Calculated properties

Task: estimate the MACE-MPA-0+D3(BJ) (machine-learned potential) result for ordered In0.5Al0.5Sb in P-4m2.
Answer: shear modulus (Hill average) 20.35 GPa, Young's modulus (Hill average) 53.96 GPa, elastic constant C11 85.51 GPa, elastic constant C12 25.85 GPa, elastic constant C13 43.72 GPa and elastic constant C33 66.96 GPa

Task: estimate the PBE+D3(BJ) result for Nb2Re2S5Se3 in P3m1.
Answer: density of states within about 0.4 eV of the Fermi level 0.667 states/eV per atom and spin polarisation near the Fermi level 3.79 %

Q: What does DFT (PBEsol) give for LaO9Ta3 in C2/m (+1.6% strain along the [001] axis, no transverse cell relaxation)?
A: The mean distance to the nearest neighbour is 2.009 Å, the shortest distance from La to its first shell of neighbours is 2.588 Å and the longest distance from La to its first shell of neighbours is 2.822 Å.

Q: What does PET-OMAD-S (machine-learned potential) give for CuAu-ordered GaP0.5As0.5 (remark: without LO-TO splitting)?
A: The highest zone-center phonon is 340 cm⁻¹.

Q: What does WC give for CdZn5O6 in P3m1 (remark: doubtful: it includes the strain energy of another functional's geometry)?
A: The formation energy is -1.35 eV per atom.

Q: What does rigid-ion Morse (force field) give for B3 MgO?
A: The bulk modulus is 121 GPa.
When MgO (phase not stated) is measured, the bulk modulus is 160 GPa (single crystal, adiabatic, Birch-Murnaghan fit, shock-wave Hugoniot).

Task: estimate the DFT (PBEsol) result for CoFe3Pt in P4mm.
Answer: largest spin moment on one atom 2.978 μB

Q: What does GFN1-xTB (tight binding) give for NTi (+2% axial strain in the [001] direction)?
A: The energy relative to the unstrained cell is 3.324 meV/atom and the uniaxial stress, positive in tension is 4.960 GPa.

Task: estimate the GW (G0W0@PBEsol) result for AlSb.
Answer: computed band gap 1.67 eV
Experimentally, it has a band gap of 1.6 eV (zincblende, 0 K).

Task: estimate the HSE06 hybrid DFT result for Al2BiO6Sc in R3 (biaxial ε_∥ = +1%, (0001) plane).
Answer: computed band gap 4.16 eV

Q: What does r2SCAN meta-GGA give for Al2CoNi in P21?
A: The shortest distance from Al to its first shell of neighbours is 2.358 Å and the longest distance from Al to its first shell of neighbours is 2.875 Å.

Task: estimate the DFT (PBE) result for Hf3O8Si in C2/m (biaxial ε_∥ = +2%, (010) plane).
Answer: electron effective mass 0.65 electron masses

Q: What does GW (G0W0@PBEsol) give for Sn2Ge2SSe3 in Pm (+2.4% uniaxial strain along [100])?
A: The computed smallest direct gap is 1.183 eV.

Task: estimate the PET-OMat-S (machine-learned potential) result for K2NiF4-type Ba2O4Sn (+3% equibiaxial strain in (001), other strain components zero) (remark: without LO-TO splitting).
Answer: highest zone-center phonon 483 cm⁻¹

Q: What does GW (G0W0@PBE) give for rock-salt ILi?
A: The computed band gap is 6.07 eV.
In the lab, ILi (Fm-3m) shows a band gap of 6.0 eV.

Task: estimate the DFT (PBE) result for Na4O5Te in P-1 (under an applied pressure of 12 GPa) (remark: doubtful).
Answer: hole mass (harmonic mean over directions) 5.715 m_e